compound	space group	system	theory	remark	result	measured
monoclinic BaAuSbSe3	P21/m, no. 11	(010) face, 8.1 Å film	hybrid DFT (HSE06)	-	ionization potential 5.4 eV	-
tetragonal lithium scandium tetrafluoride	I41/a, no. 88	(001) face, 10.0 Å film	HSE12s	-	calculated band gap 9.2 eV	-
lanthanum stannate pyrochlore	-	H_O center (next to 4 La), 1 in 28	DFT (r2SCAN)	-	lattice constant a 10.73 Å; mean distance from the doped site to its 4 nearest neighbours 2.335 Å; change in volume per atom -0.054 %	-
hexagonal LaPt2Ga	P63/mmc, no. 194	(11-20) face, 10.9 Å film	HISS	-	calculated band gap 0.0 eV	-
Ti3AuN2	P63/mmc	-	DFT (PBEsol)	-	density of states within about 0.4 eV of the Fermi level 0.567 states/eV per atom	-
hexagonal Ta2RuAl3	P63/mmc, no. 194	(10-10) face, 13.3 Å film	HSEsol+SOC	-	density of states within about 0.2 eV of the Fermi level 0.437 states/eV per atom	-
tetragonal WIr2Al	P4/mmm, no. 123	(110) face, 8.0 Å film	r2SCAN+SOC	doubtful: it includes the strain energy of another functional's geometry	surface energy 3.0 J/m²	-
Ca2AgSi3	Fmmm	Pt substituting for Ag, 1 in 4	PET-MAD-S 1.6 (machine-learned potential)	-	substitution energy -2.1 eV	-
CaSc4Ga5	P4/mmm	(110) surface, 9.5 Å film	DFT (r2SCAN)	-	work function 3.6 eV	-
Ta2AlC MAX phase	P63/mmc	(10-10) surface, 8.0 Å film	r2SCAN+SOC	-	calculated band gap 0.0 eV	bulk Ta2AlC (211 MAX phase, P63/mmc): band gap = 0 eV (a metal, no gap)
BaPt3As	Cmcm	(110) surface, 10.9 Å film	DFT (r2SCAN)	-	surface energy 0.7 J/m²	-
orthorhombic SrCaGa4O8	Imm2, no. 44	neutral Sr_Ga center, 28-atom cell	GW (G0W0 from r2SCAN)	-	calculated widest gap near the Fermi level 3.099 eV; calculated gap between filled and empty levels 1.526 eV	-
SrCaGa2	Amm2	(010) surface, 8.2 Å film	DFT (PBEsol)	-	surface energy 0.7 J/m²	-
NiAs-type AlP	P63/mmc	Ag substituting for Al, 1 in 24	DFT (r2SCAN)	-	density of states within about 0.4 eV of the Fermi level 0.203 states/eV per atom	-
monoclinic Bi2Sb4S3Te6	Cm, no. 8	sheet, 1 layer	HSE06+D3	-	mean distance to the nearest neighbour 2.852 Å; height between the outermost atoms 7.478 Å; lattice constant a 4.155 Å; lattice constant b 21.58 Å	-
monoclinic Sc3SiTe2	C2/m, no. 12	P_Te center (site 2 of 3), 1 in 12	hybrid DFT (HSE06)	-	substitution energy -0.2 eV	-
cubic MgNbRuAl	F-43m, no. 216	neutral Al_Nb center, 32-atom cell, from the pure elements	SCAN	doubtful: it includes the strain energy of another functional's geometry	defect formation energy 0.8 eV	-
tetragonal ordered Mg0.2Cd0.8Se	I-4, no. 82	(100) face, 4.8 Å film	HISS	-	calculated band gap 2.7 eV	-
WZ indium arsenide	-	Pd_In center, 5.56% Pd	AM05	doubtful	net spin moment of the cell 0.010 μB; largest spin moment on one atom 0.002 μB	-
hexagonal Hf2Cr3Si	P63/mmc, no. 194	Zr_Hf center, 1 in 12	DFT (PBEsol)	-	density of states within about 0.4 eV of the Fermi level 0.885 states/eV per atom	-
tetragonal Fe3CoPt4	P4/mmm, no. 123	(110) face, 7.6 Å film	hybrid DFT (HSE06)	doubtful: it includes the strain energy of another functional's geometry	surface energy 2.0 J/m²	-
tetragonal Mg2Pd3Zn	P4/mmm, no. 123	(110) face, 6.3 Å film	hybrid DFT (HSE06)	-	density of states within about 0.2 eV of the Fermi level 0.324 states/eV per atom	-
monoclinic KBiO2	C2/c, no. 15	-	DFT (r2SCAN)	-	calculated band gap 2.1 eV	-
tetragonal Y3ScAl4	P4/mmm, no. 123	(110) face, 9.9 Å film	hybrid DFT (HSE06)	-	density of states within about 0.2 eV of the Fermi level 0.414 states/eV per atom	-